Computed values

| compound | space group | case | theory | remark | work function Φ [eV] |
|---|---|---|---|---|---|
| RuPtAl4 | R-3m | (11-20) surface, 8.3 Å film | r2SCAN meta-GGA | - | 4.52 |
| Ba₄AgGe (001) | C2/c | 12.3 Å film | r2SCAN+SOC | - | 2.25 |
| La₂IrGe | - | (100) thin film, about 11 Å thick (on the ordered crystal's own axes) | HSE06 hybrid DFT | - | 3.29 |
| TiRhAs (101̄0) | P6̄2m | 5.6 Å film | r2SCAN meta-GGA | - | 4.11 |
| Hf3S2SeTe3 | P31m | sheet, 3 layers | DFT-LDA | doubtful | 4.97 |
| MoSi2-type Au₂Al (101) | - | 9.3 Å film | vdW-DF | - | 4.50 |
| SrCa₂Au₃ (101) | P4/mmm | 13.8 Å film | MS-B86bl | - | 3.00 |
| NbCrN (110) | P4/nmm | 8.5 Å film | mBEEF | - | 3.75 |
| Sr₂PdIn₂Sn₄ (101) | I4/mmm | 17.0 Å film | HSE06 hybrid DFT | - | 3.81 |
| GeSi3C3Sn | Amm2 | (010) surface, 6.9 Å film | r2SCAN+SOC | - | 4.82 |
| Ta₆Nb (100) | C2/m | 15.4 Å film | BEEF-vdW | - | 4.29 |
| Pd₂Au₃Sn₂ (010) | C2/m | 5.2 Å film | HSE12s | - | 4.66 |
| Ca₃PdCu (010) | P2₁/m | 6.3 Å film | DFT (PBEsol) | - | 2.74 |
| ScAgGa | - | (100) thin film, about 9 Å thick ({11-20} on the underlying hexagonal axes), with Mg for the outermost Ag | DFT (PBEsol) | - | 4.06 |
| Sr₈Ag (001) | I4/mmm | 8.8 Å film | r2SCAN+D4 | doubtful: the k-mesh, or the interpolation on it, may be too coarse | 2.64 |
| HfZrTi₂Se₈ | C2/m | atomically thin sheet, 1 layer | rev-vdW-DF2 | - | 5.56 |
| KScRu₂O₆ (100) | Imm2 | 8.4 Å film | DFT (PBEsol) | doubtful | 4.52 |
| Sc₂ZrN₃ | - | (001) thin film, about 10 Å thick ({110} on the underlying cubic axes) | DFT (PBEsol) | - | 2.36 |
| Mg₃RuPd₂Sn₃ (101̄0) | P6̄2m | 13.1 Å film | vdW-DF2 | - | 4.52 |
| YSi₂ | - | (101̄1) thin film, about 8 Å thick | DFT (PBEsol) | - | 4.14 |
| TaW₂S₆ | Cm | atomically thin sheet, 2 layers | rVV10 | - | 5.85 |
| LaZrCu (001) | Cmcm | 12.3 Å film | HSE06 hybrid DFT | - | 3.42 |
| Ta₅Ru₆Pt (001) | Immm | 12.7 Å film | HSE06 hybrid DFT | - | 4.71 |
| CoNiAs (110) | F4̄3m | 3.8 Å film | HSE03 | - | 4.62 |